Q: What does rev-vdW-DF2//r²SCAN+rVV10 give for the reaction Hf(NMe2)4 → C8H23HfN4* + H* (by C-H scission; Hf(NMe2)4 = tetrakis(dimethylamido)hafnium) at a full inhibitor layer of pivalic acid (bound by tBuCOOH → C5H9O2* + ½ H2; 3.4 per nm²) on bare Cu(111) (1.48 nm² cell) (remark: not checked against measurements; the inhibitors move aside, over an unknown barrier)?
A: The transition-state energy (relative to the separated reactants) is 1.32 eV and the activation barrier (from the adsorbed state) is 1.85 eV.

Task: estimate the r²SCAN+rVV10 result for the reaction Hf(MeCp)2Me(OMe) → C14H19HfO* + H* (by C-H scission; Hf(MeCp)2Me(OMe) = methoxo(methyl)bis(methylcyclopentadienyl)hafnium) at a full inhibitor layer of ethanol (bound by EtOH → C2H5O* + ½ H2; 6.7 per nm²), less one molecule per cell, on clean W(110) (1.48 nm² of surface per supercell) (remark: not checked against measurements; the reference layer relaxed to a lower form).
Answer: transition-state energy (relative to the separated reactants) 1.37 eV, activation barrier (from the adsorbed state) 2.09 eV and shift of the transition-state energy by the inhibitor (inhibited less uninhibited surface, each at its best site) 4.31 eV

Q: What does rev-vdW-DF2//r²SCAN+rVV10 give for the reaction Hf(NEtMe)4 → Hf(NEtMe)3* + NEtMe* (Hf(NEtMe)4 = tetrakis(ethylmethylamido)hafnium) at a full inhibitor layer of butanethiol (bound by BuSH → C4H9S* + ½ H2; 5.7 per nm²) on bare Ru(0001) (1.57 nm² cell) (remark: not checked against measurements; a surface atom is drawn up, over an unknown barrier; the top may be a constrained point on the way into the layer)?
A: The transition-state energy (relative to the separated reactants) is 7.22 eV and the shift of the transition-state energy by the inhibitor (inhibited less uninhibited surface, each at its best site) is 9.53 eV.

Q: What does r²SCAN+rVV10 give for the reaction [C4H9S]* + W(CO)6 → [C4H9S]W(CO)5* + CO at a full inhibitor layer of butanethiol (bound by BuSH → C4H9S* + ½ H2; 5.6 per nm²), less one molecule per cell, on pristine TiN(100) (1.78 nm² of surface per supercell) (remark: not checked against measurements; a higher saddle may lie on the way; an unconfirmed saddle; the reference layer relaxed to a lower form)?
A: The transition-state energy (relative to the separated reactants) is 2.52 eV.

Task: estimate the PBE0-D3(BJ) on r²SCAN+rVV10 geometries result for the reaction Si-O + HCl → Si-Cl + H-O of one molecule with one Si-O bond in non-crystalline SiO2 (representative scissile bond of 1.62 Å, attacked Si center 4-fold coordinated by O, departing O 2-fold by Si with a bond angle of 140°) (remark: barely checked against measurements; a learned potential made the glass; probably about 0.2 eV too low, to judge by coupled cluster on molecules; the attacked bond doesn't fully break).
Answer: transition-state energy (relative to the free gas and the empty glass) 1.56 eV and activation barrier (from the molecule's lowest state beside the bond) 2.00 eV

Q: What does ωB97M-V//r²SCAN+rVV10 give for the reaction O-H* + MoO2Cl2 → O-MoO2Cl* + HCl at a full inhibitor layer of hexafluoroacetylacetone (enol) (bound by Hhfac + OH* → C5HO2F6* + H2O; 2.7 per nm²), less one molecule per cell, on a-Al2O3 slab with 7.2 surface OH per nm² (1.11 nm² of surface per supercell) (remark: not checked against measurements; one patch of a glass that a learned potential made; the slab has a lower form)?
A: The transition-state energy (relative to the separated reactants) is 0.01 eV, the activation barrier (from the adsorbed state) is 0.75 eV, the reaction energy (from the separated reactants to the adsorbed products) is -0.29 eV and the reaction energy (from the separated reactants to the separated products) is -0.13 eV.

Task: estimate the optB88-vdW//r²SCAN+rVV10 result for the reaction [C2H5O]* + Hf(NMe2)4 → NMe2* + [C2H5O]Hf(NMe2)3 (Hf(NMe2)4 = tetrakis(dimethylamido)hafnium) at a full inhibitor layer of ethanol (bound by EtOH → C2H5O* + ½ H2; 5.9 per nm²), less one molecule per cell, on bare Mo(110) (1.54 nm² cell) (remark: not checked against measurements; the reference layer relaxed to a lower form; the top may be a constrained point on the way into the layer).
Answer: transition-state energy (relative to the separated reactants) 1.87 eV

Q: What does rev-vdW-DF2//r²SCAN+rVV10 give for the reaction O-[C3H9Si]* + HfCp2Cl2 → O-Hf(C5H5)2Cl* + [C3H9Si]Cl (HfCp2Cl2 = dichlorobis(cyclopentadienyl)hafnium) at a full inhibitor layer of (dimethylamino)trimethylsilane (bound by SiMe3(NMe2) + H* → SiC3H9* + C2H7N; 2.5 per nm²) on a-HfO2 slab with 6.7 surface OH per nm² (1.19 nm² of surface per supercell) (remark: not checked against measurements; a higher saddle may lie on the way; an unconfirmed saddle; one patch of a glass that a learned potential made)?
A: The transition-state energy (relative to the separated reactants) is 2.81 eV and the activation barrier (from the adsorbed state) is 3.47 eV.

Q: What does PBE0-D3(BJ) on r²SCAN+rVV10 geometries give for the reaction Si-N + H2 → Si-H + H-N of one molecule with one Si-N bond in Si44N62H26 supercell representing amorphous SiN:H with 20 at% H (single reaction site picked for a low TS: breaking bond 1.88 Å, first shell of attacked Si 4 N, first shell of leaving N 3 Si, angles to the bond at leaving atom 119° and 129°) (remark: barely checked against measurements; the glass is a bond-switching model; probably about 0.2 eV too low, to judge by coupled cluster on molecules; counted from a lower form of the glass)?
A: The transition-state energy (relative to the free gas and the empty glass) is 1.12 eV.

Q: What does rev-vdW-DF2//r²SCAN+rVV10 give for the reaction N-H* + MoO2Cl2 → N-MoO2Cl* + HCl at a full inhibitor layer of HCOOH (bound by HCOOH + NH2* → CHO2* + NH3; 4.3 per nm²), less one molecule per cell, on amorphous Si3N4 surface with 4.3 NH2 nm⁻² and 4.3 NH nm⁻² (1.16 nm² of surface per supercell) (remark: not checked against measurements; its edge-sharing tetrahedra may be unusually reactive; one patch of a glass that a learned potential made; the slab has a lower form)?
A: The transition-state energy (relative to the separated reactants) is 0.23 eV, the activation barrier (from the adsorbed state) is 1.13 eV, the reaction energy (from the separated reactants to the adsorbed products) is -0.50 eV and the reaction energy (from the separated reactants to the separated products) is -0.11 eV.

Task: estimate the r²SCAN+rVV10 result for the reaction O-H* + RuO4 → O-RuO3(OH)* on hydroxylated monoclinic ZrO2(-111), with 4.5 bridging OH per nm² (1.33 nm² cell) (remark: this method missed its lab check on barriers).
Answer: transition-state energy (relative to the separated reactants) -0.43 eV

Task: estimate the HSE06-D3(BJ)//r²SCAN+rVV10 result for the reaction MoO2Cl2 → MoO2Cl* + Cl* on wurtzite CoO(0001) with 5.7 bridging OH per nm² (a model of native cobalt oxide) (1.40 nm² of surface per supercell) (remark: r2SCAN+rVV10 missed its lab check on barriers; other bonds change too).
Answer: transition-state energy (relative to the separated reactants) -2.57 eV